First-principles data

We ran DFT (PBE) on a neutral copper vacancy in Co$_2$Cu (I4/mmm, tetragonal) (27-atom supercell) and found that its density of states within about 0.4 eV of the Fermi level is 1.028 states/eV per atom, its spin polarisation near the Fermi level is -64.32 %, its net spin moment of the cell is 29.45 μB and its largest spin moment on one atom is 1.712 μB. When zirconium at the lithium position in LiGa$_3$ (Pm$\bar{3}$m, cubic) (site fraction 1/8) is calculated with DFT (r2SCAN), the density of states within about 0.4 eV of the Fermi level is 0.331 states/eV per atom. We ran DFT (r2SCAN) on a neutral nitrogen vacancy (next to 3 Cr) in HfNbCrN$_3$ (P3m1, trigonal) (24-atom supercell) (remark: doubtful: the cells may differ in a second way, such as a distortion that only some of them made, so their differences needn't come from the stated change) and found that its density of states within about 0.4 eV of the Fermi level is 0.330 states/eV per atom, its spin polarisation near the Fermi level is -5.98 %, its net spin moment of the cell is 8.703 μB and its largest spin moment on one atom is 2.241 μB. We ran DFT (r2SCAN) on manganese at the lead position (6-fold site) in Rh$_3$Pb$_2$Se$_2$ (R$\bar{3}$m, rhombohedral) (site fraction 1/8) and found that its density of states within about 0.4 eV of the Fermi level is 0.381 states/eV per atom, its spin polarisation near the Fermi level is 2.27 %, its net spin moment of the cell is 5.087 μB and its largest spin moment on one atom is 4.487 μB. We ran DFT (PBE) on chlorine at the selenium position (next to 1 Hf and 2 Ta) in a sheet of HfTaSe$_4$ (12.5% Cl substitution) and found that its density of states within about 0.4 eV of the Fermi level is 0.391 states/eV per atom. We ran LAK on a neutral gallium vacancy in A15 Mo$_3$Ga (32-atom supercell) and found that its density of states within about 0.4 eV of the Fermi level is 0.429 states/eV per atom. When Sb substituting for Nb in TaNbC2 (P-6m2) (1 in 8) is calculated with r2SCAN+SOC (remark: doubtful), the density of states within about 0.4 eV of the Fermi level is 0.321 states/eV per atom. When Ti2P (P31m) is calculated with LAK (remark: doubtful), the density of states within about 0.4 eV of the Fermi level is 0.665 states/eV per atom. We ran rev-vdW-DF2 on TaIrSi (Pnma, orthorhombic) and found that its density of states within about 0.4 eV of the Fermi level is 0.332 states/eV per atom. When antimony at the tin position (site 1 of 3) in Au$_2$CuSn$_3$ (P$\bar{3}$m1, trigonal) (5.56% Sb substitution) is calculated with optB88-vdW, the density of states within about 0.4 eV of the Fermi level is 0.376 states/eV per atom. When iodine at the sulfur position in ordered LaSe$_{0.75}$S$_{0.25}$ (Pm$\bar{3}$m, cubic) (site fraction 1/4) is calculated with DFT (PBE), the density of states within about 0.4 eV of the Fermi level is 0.637 states/eV per atom. When iron at the copper position (next to 12 Cu) in Cu$_3$Ge (P$\bar{6}$m2, hexagonal) (16.7% Fe substitution) is calculated with DFT (r2SCAN), the density of states within about 0.4 eV of the Fermi level is 0.424 states/eV per atom, the spin polarisation near the Fermi level is -31.88 %, the net spin moment of the cell is 2.957 μB and the largest spin moment on one atom is 3.013 μB. We ran DFT (r2SCAN) on silicon at the nitrogen position (site 1 of 2) in Ga$_3$N$_2$As (P3m1, trigonal) (site fraction 1/8) and found that its density of states within about 0.4 eV of the Fermi level is 0.087 states/eV per atom. We ran WC on Ba substituting for Nd in LaNdH6 (R-3m) (1 in 4) and found that its density of states within about 0.4 eV of the Fermi level is 0.852 states/eV per atom, its spin polarisation near the Fermi level is 95.40 %, its net spin moment of the cell is 8.941 μB and its largest spin moment on one atom is 3.102 μB. We ran DFT (PBEsol) on TiMo$_6$ (P$\bar{1}$, triclinic) and found that its density of states within about 0.4 eV of the Fermi level is 0.629 states/eV per atom. We ran GFN1-xTB (tight binding) on Si$_2$CGe (P6$_3$mc, hexagonal) and found that its density of states within about 0.4 eV of the Fermi level is 0.128 states/eV per atom. We ran DFT (PBEsol) on germanium at the aluminum position in B2 IrAl (6.25% Ge substitution) (remark: doubtful) and found that its density of states within about 0.4 eV of the Fermi level is 0.356 states/eV per atom. We ran DFT (r2SCAN) on neutral interstitial cadmium in CdSnAs$_2$ (R$\bar{3}$m, rhombohedral) (28-atom supercell) and found that its density of states within about 0.4 eV of the Fermi level is 0.404 states/eV per atom. We ran GFN1-xTB (tight binding) on Nb2WMoSe8 (Pmm2) (remark: doubtful: it relaxed to a cell whose proportions differ from the given one's by over 8%) and found that its density of states within about 0.4 eV of the Fermi level is 0.566 states/eV per atom. We ran DFT (r2SCAN) on neutral interstitial copper in Cu$_2$TlTe$_2$ (I4/mmm, tetragonal) (25-atom supercell) and found that its density of states within about 0.4 eV of the Fermi level is 0.340 states/eV per atom. We ran DFT (r2SCAN) on a neutral copper vacancy in SrCuSb (P6$_3$/mmc, hexagonal) (24-atom supercell) and found that its density of states within about 0.4 eV of the Fermi level is 0.133 states/eV per atom. We ran PBE+D3(BJ) on TaZrTe$_3$S (Pm, monoclinic) and found that its density of states within about 0.4 eV of the Fermi level is 0.507 states/eV per atom and its energy of mixing from TaZrS4 and TaZrTe4 in the P2/m structure is 23.23 meV/atom. We ran r2SCAN+rVV10 on Zr substituting for Ca in C15 CaAl2 (Fd-3m) (12.5% Zr) and found that its density of states within about 0.4 eV of the Fermi level is 0.410 states/eV per atom. When a neutral C vacancy (next to 2 Nb and 4 Ta) in Ta3Nb3C2N4 (Cm) (36-atom cell) is calculated with DFT (PBEsol), the density of states within about 0.4 eV of the Fermi level is 0.344 states/eV per atom. When Li$_3$TlTe$_3$ (Pm$\bar{3}$m, cubic) is calculated with DFT (r2SCAN) (remark: doubtful), the density of states within about 0.4 eV of the Fermi level is 0.338 states/eV per atom. When LaTiO3 (R-3c) is calculated with DFT (PBE), the density of states within about 0.4 eV of the Fermi level is 0.444 states/eV per atom. We ran DFT (LDA) on CuAl$_7$ (R$\bar{3}$m, rhombohedral) and found that its density of states within about 0.4 eV of the Fermi level is 0.366 states/eV per atom. When ordered HfSe$_{1.5}$Te$_{0.5}$ (P3m1, trigonal) is calculated with rev-vdW-DF2, the density of states within about 0.4 eV of the Fermi level is 0.349 states/eV per atom. When Se substituting for N (site 1 of 4) in In2AlN2As (Pm) (25% Se) is calculated with DFT (PBE), the density of states within about 0.4 eV of the Fermi level is 0.191 states/eV per atom. When WTe2 (Pmn21) is calculated with optB86b-vdW, the density of states within about 0.4 eV of the Fermi level is 0.294 states/eV per atom. We ran DFT (LDA) on GaAl$_5$P$_6$ (C2/m, monoclinic) and found that its density of states within about 0.4 eV of the Fermi level is 0.222 states/eV per atom. When VSn$_2$ (Fddd, orthorhombic) is calculated with AM05, the density of states within about 0.4 eV of the Fermi level is 0.714 states/eV per atom.